Computed values

## Cl6LiPtRb [No. 149]
r2SCAN+rVV10 results
mean electron effective mass: 8.20 m_e

## Al4Ir3La2Mg [No. 115]
r²SCAN results
nearest neighbours (Ir–Al): 2.55 Å
nearest neighbours (Mg–Al): 2.62 Å
nearest neighbours (La–Ir): 3.19 Å